r2SCAN+rVV10 gives WSeTe in P63mc a volume of 23.0 Å3/atom. DFT-LDA predicts that Na₃ClI₂ in #164 has a volume of 27.1 Å3/atom.